First-principles data

formula; space group; case; theory; remark; result
amorphous InGaZnO_x (In/Ga/Zn molar ratio 2/2/1); -; Ga atom (bonded to 5 O at 1.84 to 2.08 Å), pristine, quenched model 4; DFT-r2SCAN; "such values missed their lab check; a learned potential made the glass"; "⁷¹Ga quadrupolar coupling constant C_Q -12.8 MHz; asymmetry ηQ of the quadrupole coupling tensor 0.61"
free-standing (101) slab of polar orthorhombic (Pca21) ZrO2 with 8 cation layers; -; ε_biaxial = -1.5%, 1 OH⁻(ads) on P+ and 1 H⁺(ads) on P− per cell of area 36 Å², polar axis ∥ [001]; r2SCAN+rVV10; not checked against measurements; "mean cation–O bond length for 2-coordinate O on the negatively polarized surface 1.98 Å; mean atoms-in-molecules (AIM) charge per O atom bonded to 2 cations at the negative (P−) polar face -1.25 e; mean cation–O bond length for 3-coordinate O on the negatively polarized surface 2.14 Å; mean atoms-in-molecules (AIM) charge per O atom bonded to 3 cations at the negative (P−) polar face -1.32 e; mean length of the bonds from OH to its 2 coordinating metal ions at the negative polar termination 2.23 Å; average Bader charge qB of OH bridging 2 cations on the negatively polarised face -0.71 e"
monoclinic hafnium oxide; -; point defect S_O, O site with Hf coordination number 3 and average bond distance 2.08 Å, supercell moment 0 μB for charge +8, 1 μB for charge +7; HISS; "it has rearranged away from the named sites; the same atoms are lower as another defect; one charge is never the lowest (negative U); an unsure charge correction"; "offset ΔQ of the potential energy curve minima for charge states +8 and +7 5.71 amu^½ Å; largest atom displacement on changing charge state, +8/+7 0.71 Å"
gaseous Ir(O)H2; -; name: dihydridooxoiridium; ωB97M-V without VV10//ωB97X-D3(BJ); -; dipole moment 2.22 D
α-cristobalite SiO2(101) with 4.9 single silanols per nm²; -; "etch step (*O)SiF3 + HCl(g) → *OH + SiClF3(g) (HCl breaking the last Si-O back bond; once the site has reacted with 2 HF), 1.63 nm² cell"; HSE06-D3(BJ)//r2SCAN+rVV10; not checked against measurements; "E_ads of the reactant prior to reaction (more negative = stronger binding) -0.50 eV; ΔEr from isolated reactants to desorbed products 0.45 eV; ΔE (separated reactants → separated products, best site) 0.37 eV; ΔE_rxn (separated reactants → adsorbed products, before desorption) 0.11 eV; energy of the desorbed gaseous product relative to its adsorbed state 0.34 eV"
gallium nitride (GaN); P6_3mc; wurtzite, (0001)[1-100] shear at a fixed hydrostatic pressure of 8 GPa, other stress components relaxed, stress and strain relative to the hydrostatic state; DFT-r2SCAN; -; "shortest Ga–N bond length at peak stress among bonds present in the unstrained crystal 1.89 Å; max. Ga-N interatomic distance at max. stress (zero-strain neighbor list) 2.03 Å"
rhodium silicide (RhSi); P2_13; 0.2 atomic percent excess silicon; RPBE + dilute-defect thermodynamics; the same calculation in r2SCAN missed its lab check on diffusion in compounds; "apparent activation energy for diffusion by the Rh vacancy mechanism at 300 °C, including vacancy formation and migration 2.55 eV; apparent activation energy for diffusion by the Si vacancy mechanism at 300 °C, including vacancy formation and migration 2.71 eV; total effective activation energy Q for diffusion by the Rh antisite/vacancy defect pair at 300 °C, sum of formation and migration terms 6.67 eV; Ea = E_f + Em for diffusion by the Rh interstitial mechanism at 300 °C, effective value 5.83 eV; Ea = E_f + Em for diffusion by the Si interstitial mechanism at 300 °C, effective value 4.10 eV"
clean (010)-oriented NiSi surface (Pnma convention, b shorter than a and c); -; "surface Si atom (bonded to 4 Ni and Si, and to O of the adsorbate; 0.2 Å above the adsorbate-free surface's top heavy atom) beside intact adsorbed N2O, adsorbed at an areal density of 0.89/nm²"; RPBE ΔSCF on r2SCAN+rVV10 geometries; "its lab check passed, but had no case like this; the thin slab distorts; the surface is metastable, as it has a lower form; at best metastable, as a reacted form is lower; a bond of the surface opens"; "Si 2p3/2 core-level binding energy relative to EF (calibrated against one experimental peak) 99.84 eV; Si 2p3/2 core-level shift with respect to the substrate line 0.16 eV"
reaction SiCH3* → CH3* + Si* on Si-terminated IrSi(011) (axes b < a < c); -; -; RPBE//rev-vdW-DF2; -; ETS − EIS, with the adsorbed reactant as initial state 1.38 eV
AlF3 on clean Cu(111); -; molecular adsorption, coverage 1.14 nm⁻²; r2SCAN+rVV10; "this method missed its lab check; counts from the monomer, though the vapour can be largely dimers"; adsorption energy E_ads (negative = exothermic) -1.21 eV
Zr4Al3; P6/mmm; point defect V_Zr, Wyckoff position 2e (Zr); PBEsol + dilute-defect thermodynamics; not checked against measurements; effective defect formation energy in the stoichiometric compound at low temperature 2.24 eV
TiN(111), with a full layer of O in the places of the next N, and H on one O in three; -; "Cl atom (bonded to Ti of the surface; accepting an H bond from O; one of 2 alike) of reacted Cl2 (split into 2 × Cl (on Ti)), coverage 1.08 per nm²"; PBEsol ΔSCF on r2SCAN+rVV10 geometries; "not checked against measurements; an idealized termination; other products may be lower"; ΔEB(Cl 2p3/2) vs. Cl bonded to Cl in Cl2(g), Φ of the adsorbate-free surface added -5.82 eV
neutral Ti atom interacting with a neutral I atom in vacuum; -; lowest electronic state found, relative to the separated-atom limit; scalar-relativistic PBE0; not checked against measurements; "interaction potential at an internuclear distance of 0.6 Å 1073.0 eV; interaction potential at an internuclear distance of 0.7 Å 633.2 eV; interaction potential at an internuclear distance of 0.8 Å 401.2 eV; interaction potential at an internuclear distance of 0.9 Å 266.6 eV; interaction potential at an internuclear distance of 1 Å 180.1 eV; interaction potential at an internuclear distance of 1.1 Å 120.4 eV"
amorphous indium zinc oxide with an atomic In:Zn ratio of 1:5; -; "metal with the most spin at interstitial H (charge 0; with a neutral H atom or a hole on O)"; LAK on r2SCAN geometries; "a learned potential made the glass; the isotropic part lacks core polarization; such forms are almost never the stable ones; some sites aren't minima in HSE06; some sites ionize in HSE06"; "isotropic ⁶⁷Zn hyperfine coupling (mean over 10 sites where that is Zn) -31.0 MHz; isotropic ⁶⁷Zn hyperfine coupling (lowest of 10 sites where that is Zn) -52.0 MHz; isotropic ⁶⁷Zn hyperfine coupling (highest of 10 sites where that is Zn) 1.0 MHz; scatter (1σ) of the isotropic ⁶⁷Zn hyperfine coupling (over 10 sites where that is Zn) 17 MHz"
bcc Mo(100) with a single Ru adatom per supercell; -; surface cell area 159 Å²; DFT-r2SCAN; "not checked against measurements; the bare face reconstructs in this cell"; "share of surface-reflected electrons that conserve k∥ 0.64; R_inter (fraction of electrons reflected into another band) 0.43"
an O vacancy near the interface of amorphous SiO2 on amorphous InGaZnO4; -; 3.3 Å into the amorphous InGaZnO4 from interface 1, total charge +2, reaction: H in the O vacancy + H on a nearby anion → the vacancy + H2; r2SCAN + harmonic transition-state theory; "one path at one site in one model; only H's modes are counted; no tunnelling; not checked against measurements"; "forward kinetic isotope effect, kH/kD, at 125 °C 2.4; forward kinetic isotope effect, kH/kD, at 400 °C 1.8; deuterium kinetic isotope effect (kH/kD) for the backward reaction at 125 °C 2.6; deuterium kinetic isotope effect (kH/kD) for the backward reaction at 400 °C 2.2"
amorphous InGaZnO4 (cooled at 270 K/ps); -; Ga atom (bonded to 4 O at 1.80 to 1.89 Å) (the higher in coupling of 2 such), defect-free, quenched sample 5; r2SCAN with semicore states; "such values missed their lab check; a learned potential made the glass; the sign means little, as η is near 1"; ⁷¹Ga quadrupolar coupling constant C_Q 18.6 MHz
H-passivated Si0.75Ge0.25(001)-2×1, except at the reaction site; -; reaction Cl* + H* → HCl(g) (recombinative desorption) at the two atoms of one dimer (Si-Cl and Si-H), 2.41 nm² slab cell; ωB97M-V//r2SCAN+rVV10; "r2SCAN+rVV10 missed its lab check on barriers; no saddle was found; one random arrangement of the alloy"; Ea 3.16 eV
NiCl2(10-14) with one added NiCl2 unit; -; reaction Ni(CH3)2* → Ni(CH3)2(g) at the added Ni atom (originally bonded to 4 Cl), 1.44 nm² cell; rev-vdW-DF2//r2SCAN+rVV10; "not checked against measurements; another spin state is close in energy"; desorption energy of the etching product 1.83 eV
interstitial O in non-crystalline In2O3; -; at a site where it rests at charge 0 as a peroxide ion, with O bonded to In at 2.13 Å, In at 2.32 Å, and O bonded to In at 2.18 Å, In at 2.20 Å, In at 2.47 Å, Fermi level at the conduction band minimum, against ½O2; DFT-HSE06; "a learned potential made the glass; not checked against measurements, and a related check on crystals missed; one site in one model"; "energy required to form the defect in charge state 0 1.20 eV; energy required to form the defect in charge state -2 -0.74 eV"
a free-standing (111) film of 8 cation layers cut from polar orthorhombic (Pca21) Hf0.5Zr0.5O2; -; polar axis c, Hf and Zr in alternate planes, bare; r2SCAN+rVV10; not checked against measurements; "effective coordination number in cation layer 1, counted from the positively polarized surface 5.6; effective coordination number in cation layer 2, counted from the positively polarized surface 6.6; effective coordination number in cation layer 3, counted from the positively polarized surface 6.6; effective coordination number in cation layer 4, counted from the positively polarized surface 6.6; effective coordination number in cation layer 5, counted from the positively polarized surface 6.6; effective coordination number in cation layer 6, counted from the positively polarized surface 6.6"
gas-phase TiH2Cl fragmenting into TiH2 and atomic chlorine; -; -; ωB97M-V//ωB97X-D3(BJ); not checked against measurements; bond dissociation energy D_0 4.65 eV
gas-phase ligand exchange Ir(hfac)(CO)2 + AlH3 → IrH(CO)2 + AlH2(hfac); -; hfac: hexafluoroacetylacetonate; PW6B95-D3(BJ)//ωB97X-D3(BJ); not checked against measurements; ΔH_rxn at 298 K -62.7 kJ/mol
GaEt3 adsorbed on hydroxylated wurtzite ZnO(10-10), with 3.0 terminal OH, 3.0 bridging OH and 3.0 H2O per nm²; -; molecular adsorption, coverage 0.75 nm⁻²; r2SCAN+rVV10; not checked against measurements; adsorption energy E_ads (negative = exothermic) -1.26 eV